Calculated properties

Q: What does PET-MAD-S 1.6 (machine-learned potential) give for Al3Ga2NP4 (Imm2)?
A: The longitudinal wave velocity of the polycrystalline aggregate is 7.161 km s⁻¹, the transverse wave speed c_T in a polycrystalline solid is 4.200 km s⁻¹ and the Debye temperature (elastic) is 527.6 K.

Task: estimate the GGA-PBEsol result for In₆P₅As (C2).
Answer: longitudinal wave velocity of the polycrystalline aggregate 4.656 km s⁻¹, transverse wave speed c_T in a polycrystalline solid 2.522 km s⁻¹ and Debye temperature (elastic) 283.5 K

Q: What does SevenNet-0 (machine-learned potential) give for In₂Al₆AsPSb₆ (Cm)?
A: The longitudinal wave velocity of the polycrystalline aggregate is 4.083 km s⁻¹, the transverse wave speed c_T in a polycrystalline solid is 1.980 km s⁻¹ and the Debye temperature (elastic) is 214.7 K.

Q: What does GGA-PBEsol give for intermetallic RuCo₂Cu (I4̄m2) (remark: doubtful)?
A: The longitudinal wave velocity of the polycrystalline aggregate is 6.078 km s⁻¹, the transverse wave speed c_T in a polycrystalline solid is 3.305 km s⁻¹ and the Debye temperature (elastic) is 490.5 K.

Q: What does GGA-PBEsol give for NaH (Fm-3m)?
A: The longitudinal wave velocity of the polycrystalline aggregate is 5.959 km s⁻¹, the transverse wave speed c_T in a polycrystalline solid is 3.753 km s⁻¹ and the Debye temperature (elastic) is 513.3 K.

Task: estimate the GGA-PBEsol result for intermetallic Zr₃RuLiZn (I4/mmm).
Answer: longitudinal wave velocity of the polycrystalline aggregate 5.047 km s⁻¹, transverse wave speed c_T in a polycrystalline solid 2.632 km s⁻¹ and Debye temperature (elastic) 337.6 K

Task: estimate the GGA-PBEsol result for Mg₂Cd₂Te₃Se (C2).
Answer: longitudinal wave velocity of the polycrystalline aggregate 3.498 km s⁻¹, transverse wave speed c_T in a polycrystalline solid 1.662 km s⁻¹ and Debye temperature (elastic) 175.4 K

Q: What does GGA-PBEsol give for Y₄SnSiS₂ (I4̄m2)?
A: The longitudinal wave velocity of the polycrystalline aggregate is 5.257 km s⁻¹, the transverse wave speed c_T in a polycrystalline solid is 3.027 km s⁻¹ and the Debye temperature (elastic) is 349.2 K.

Task: estimate the HSE result for Sc₄SbP₂S (Cmmm).
Answer: longitudinal wave velocity of the polycrystalline aggregate 6.603 km s⁻¹, transverse wave speed c_T in a polycrystalline solid 3.927 km s⁻¹ and Debye temperature (elastic) 477.9 K

Task: estimate the r²SCAN result for intermetallic Co₂PtNi₃ (Amm2).
Answer: longitudinal wave velocity of the polycrystalline aggregate 5.381 km s⁻¹, transverse wave speed c_T in a polycrystalline solid 2.698 km s⁻¹ and Debye temperature (elastic) 398.5 K

Q: What does r²SCAN give for intermetallic Co₂PdAu₆ (C2/m)?
A: The longitudinal wave velocity of the polycrystalline aggregate is 3.505 km s⁻¹, the transverse wave speed c_T in a polycrystalline solid is 1.418 km s⁻¹ and the Debye temperature (elastic) is 189.1 K.

Task: estimate the GGA-PBEsol result for AgAsO2 (C2) (remark: doubtful: two programs disagree under PBEsol).
Answer: longitudinal wave velocity of the polycrystalline aggregate 3.646 km s⁻¹